DFT results

Mg2Hf2Zr [I4/mmm] by DFT (r2SCAN) → nearest neighbours (Mg–Mg) 3.12 Å, nearest neighbours (Hf–Zr) 3.15 Å
Fe2Mn2Li8O11 [#1] by r2SCAN+U → nearest neighbours (Mn–O) 1.78 Å, nearest neighbours (Li–O) 1.88 Å, nearest neighbours (Fe–O) 1.90 Å
AgC3O4N [#61] by DFT (r2SCAN) → nearest neighbours (C–O) 1.23 Å, nearest neighbours (O–N) 1.23 Å, nearest neighbours (C–N) 1.41 Å, nearest neighbours (Ag–O) 2.35 Å
Sr8AgZn2 [Cm] by DFT (r2SCAN) → nearest neighbours (Sr–Zn) 3.23 Å, nearest neighbours (Sr–Ag) 3.32 Å
Mo2Y4Si3C3 [#15] by DFT (r2SCAN) → nearest neighbours (Mo–C) 2.12 Å, nearest neighbours (Si–Si) 2.40 Å, nearest neighbours (Y–C) 2.44 Å
Bi6MgO20P4 [#2] by DFT (r2SCAN) → nearest neighbours (P–O) 1.53 Å, nearest neighbours (Bi–O) 2.09 Å, nearest neighbours (Mg–O) 2.11 Å
Al9Ru2Ba [#191] by DFT (r2SCAN) → nearest neighbours (Ru–Al) 2.36 Å, nearest neighbours (Ba–Al) 3.64 Å
MnAg2NaBr6 [#146] by r2SCAN+U+rVV10 → nearest neighbours (Mn–Br) 2.69 Å, nearest neighbours (Ag–Br) 2.74 Å, nearest neighbours (Na–Br) 2.87 Å
LaYMg3 [Imma] by DFT (r2SCAN) → nearest neighbours (Mg–Mg) 3.09 Å, nearest neighbours (La–La) 3.17 Å, nearest neighbours (Y–Mg) 3.23 Å
PtNi4Ta [#216] by DFT (r2SCAN) → nearest neighbours (Ni–Ni) 2.34 Å, nearest neighbours (Ni–Pt) 2.74 Å, nearest neighbours (Ta–Ni) 2.75 Å
Ta6NbIr [Cmmm] by DFT (r2SCAN) → nearest neighbours (Ta–Ta) 2.81 Å, nearest neighbours (Ta–Ir) 2.82 Å, nearest neighbours (Ta–Nb) 2.82 Å
Ni3TeSe [#11] by DFT (r2SCAN) → nearest neighbours (Ni–Se) 2.40 Å, nearest neighbours (Ni–Te) 2.49 Å
SrCa(SO4)2 [P-3m1] by DFT (r2SCAN) → nearest neighbours (S–O) 1.47 Å, nearest neighbours (Ca–O) 2.31 Å, nearest neighbours (Sr–O) 2.65 Å
Y2Fe3Ir2B4 [Fmmm] by DFT (r2SCAN) → nearest neighbours (Fe–B) 2.00 Å, nearest neighbours (Ir–B) 2.21 Å, nearest neighbours (Y–B) 2.78 Å
In3AuSr4 [#123] by DFT (r2SCAN) → nearest neighbours (Sr–Au) 3.35 Å, nearest neighbours (Sr–In) 3.48 Å
YCeS2 [#166] by DFT (r2SCAN) → nearest neighbours (Y–S) 2.77 Å, nearest neighbours (Ce–S) 2.90 Å
C9H12O8Zn [P-1] by r2SCAN+rVV10 → nearest neighbours (H–O) 0.98 Å, nearest neighbours (H–C) 1.08 Å, nearest neighbours (C–O) 1.26 Å, nearest neighbours (C–C) 1.39 Å, nearest neighbours (Zn–O) 1.95 Å
K2PrIO6 [Fm-3m] by DFT (r2SCAN) → nearest neighbours (I–O) 1.88 Å, nearest neighbours (Pr–O) 2.35 Å, nearest neighbours (K–O) 3.00 Å
AuY4Te [#62] by DFT (r2SCAN) → nearest neighbours (Y–Au) 2.93 Å, nearest neighbours (Y–Te) 3.17 Å
Hf3MnSe8 [#166] by r2SCAN+rVV10 → nearest neighbours (Mn–Se) 2.55 Å, nearest neighbours (Hf–Se) 2.65 Å
AlIn4Sc5 [#123] by DFT (r2SCAN) → nearest neighbours (Sc–Al) 3.00 Å, nearest neighbours (Sc–In) 3.13 Å
Pt2PdNi [#160] by DFT (r2SCAN) → nearest neighbours (Ni–Pt) 2.59 Å, nearest neighbours (Pd–Pd) 2.73 Å
In2ZnPt2NiZr3 [#38] by DFT (r2SCAN) → nearest neighbours (Ni–Zn) 2.47 Å, nearest neighbours (Ni–In) 2.61 Å, nearest neighbours (Pt–Zn) 2.73 Å, nearest neighbours (Zr–Ni) 2.78 Å, nearest neighbours (Zr–Pt) 2.78 Å
GaIr2MgSr2 [#72] by DFT (r2SCAN) → nearest neighbours (Ir–Ga) 2.53 Å, nearest neighbours (Mg–Ir) 2.67 Å, nearest neighbours (Sr–Ir) 3.12 Å
Ni6CuZn [P-6m2] by DFT (r2SCAN) → nearest neighbours (Ni–Ni) 2.44 Å, nearest neighbours (Ni–Cu) 2.48 Å, nearest neighbours (Ni–Zn) 2.48 Å
Pd14NiCo [#38] by DFT (r2SCAN) → nearest neighbours (Co–Pd) 2.66 Å, nearest neighbours (Ni–Pd) 2.66 Å, nearest neighbours (Pd–Pd) 2.71 Å
Dy2ZnS2O14Te2 [#2] by DFT (r2SCAN) → nearest neighbours (S–O) 1.47 Å, nearest neighbours (Te–O) 1.88 Å, nearest neighbours (Zn–O) 2.02 Å, nearest neighbours (Dy–O) 2.25 Å
SnAu6Pd5 [#71] by DFT (r2SCAN) → nearest neighbours (Pd–Sn) 2.73 Å, nearest neighbours (Pd–Au) 2.78 Å
AlScCaSiO6 [#5] by DFT (r2SCAN) → nearest neighbours (Si–O) 1.61 Å, nearest neighbours (Al–O) 1.72 Å, nearest neighbours (Sc–O) 1.99 Å, nearest neighbours (Ca–O) 2.33 Å
Cu3O2(PO4) [Cmc21] by DFT (r2SCAN) → nearest neighbours (P–O) 1.53 Å, nearest neighbours (Cu–O) 1.81 Å
Sn3Pt2RhY3 [#189] by DFT (r2SCAN) → nearest neighbours (Rh–Sn) 2.74 Å, nearest neighbours (Pt–Sn) 2.85 Å, nearest neighbours (Y–Pt) 3.01 Å
Cr2Fe5SiB2 [P4/mbm] by DFT (r2SCAN) → nearest neighbours (Fe–B) 2.02 Å, nearest neighbours (Fe–Si) 2.33 Å, nearest neighbours (Cr–B) 2.43 Å